According to r2SCAN meta-GGA, LaPdAuGe2 [P4/nmm] has a 400–700 nm absorption cross section per volume of a sphere in water in the small-particle limit of 19 μm²/μm³ and a 700–1350 nm absorption cross section per volume of a sphere in water in the small-particle limit of 7.5 μm²/μm³.
At the r2SCAN meta-GGA level, Y₃Mg₃CuGaAl [No. 174] shows a 400–700 nm absorption cross section per volume of a sphere in water in the small-particle limit of 21 μm²/μm³ and a 700–1350 nm absorption cross section per volume of a sphere in water in the small-particle limit of 5.2 μm²/μm³.
At the r²SCAN+rVV10 level, Mg2In5Bi4 [P2/m] shows a 400–700 nm absorption cross section per volume of a sphere in water in the small-particle limit of 7.6 μm²/μm³ and a 700–1350 nm absorption cross section per volume of a sphere in water in the small-particle limit of 2.3 μm²/μm³.
At the r²SCAN+rVV10 level, LaMgSnBi [No. 47] shows a 400–700 nm absorption cross section per volume of a sphere in water in the small-particle limit of 21 μm²/μm³ and a 700–1350 nm absorption cross section per volume of a sphere in water in the small-particle limit of 4.6 μm²/μm³.
At the r2SCAN meta-GGA level, LaIrSiH [P4/nmm] shows a 400–700 nm absorption cross section per volume of a sphere in water in the small-particle limit of 15 μm²/μm³ and a 700–1350 nm absorption cross section per volume of a sphere in water in the small-particle limit of 6.2 μm²/μm³.
According to r2SCAN meta-GGA, Sr₂Ni₃CuSn₄ [No. 115] has a 400–700 nm absorption cross section per volume of a sphere in water in the small-particle limit of 27 μm²/μm³ and a 700–1350 nm absorption cross section per volume of a sphere in water in the small-particle limit of 6.4 μm²/μm³.
According to r2SCAN meta-GGA, Pt₂GaSi [No. 59] has a 400–700 nm absorption cross section per volume of a sphere in water in the small-particle limit of 15 μm²/μm³ and a 700–1350 nm absorption cross section per volume of a sphere in water in the small-particle limit of 9.3 μm²/μm³.
According to r²SCAN+rVV10, In₂SnSbTe₄ [No. 10] has a 400–700 nm absorption cross section per volume of a sphere in water in the small-particle limit of 10 μm²/μm³ and a 700–1350 nm absorption cross section per volume of a sphere in water in the small-particle limit of 3.0 μm²/μm³.